Simulation summary

Compound & Space group & measured & Theory & Remark & ΔE$_{f}$ [eV per atom] \\
\hline
CdCu$_{2}$ & I4/mmm, tetragonal & CdCu2 (MgZn2 type (C14), P63/mmc): formation enthalpy = -6.4 kJ/mol (298 K) & DFT-PBE & - & 0.06 \\
ZnIn2SiO6 & P4/mmm & - & DFT (r2SCAN) & - & -1.48 \\
SnZn3Zr4O12 & Im-3 & - & MACE-MPA-0 (machine-learned potential) & - & -2.58 \\
NaVMo$_{2}$O$_{8}$ & C2/c, monoclinic & - & PBE+U & - & -2.20 \\
Ca$_{2}$CuO$_{2}$Cl$_{2}$ & I4/mmm, tetragonal & - & DFT-PBEsol & - & -2.14 \\
TlInAsBr & Fmmm, orthorhombic & - & rVV10 & doubtful: it includes the strain energy of another functional's geometry & -0.35 \\
KCr2As2 & I4/mmm & - & DFT-PBE & - & -0.24 \\
TaWSe$_{2}$Te$_{2}$ & P3m1, trigonal & - & DFT (r2SCAN) & doubtful: it includes the strain energy of another functional's geometry & -0.43 \\
MoN & P63/mmc & MoN (phase not stated): formation enthalpy = -70 kJ/mol & DFT (r2SCAN) & - & -0.50 \\
Ta$_{2}$VO$_{6}$ & P4$_{2}$/mnm, tetragonal & - & PBE+U & - & -3.13 \\
Ga$_{6}$Se$_{7}$ & P2$_{1}$/m, monoclinic & - & DFT (LDA) & - & -0.43 \\
ordered Sn$_{0.5}$Si$_{0.25}$Ge$_{0.25}$O$_{2}$ & Imm2, orthorhombic & - & LAK & - & -2.09 \\
SnGe3O4 & Pm & - & SevenNet-l3i5 (machine-learned potential) & doubtful: it includes the strain energy of another functional's geometry & -1.12 \\
Pb$_{6}$S$_{5}$Te & P3m1, trigonal & - & DFT (r2SCAN) & doubtful: it includes the strain energy of another functional's geometry & -0.50 \\
Pb$_{3}$S$_{2}$Se & I4/mmm, tetragonal & - & DFT-PBEsol & - & -0.55 \\
AgNi$_{2}$In & F-43m, cubic & - & MACE-MPA-0 (machine-learned potential) & - & 0.11 \\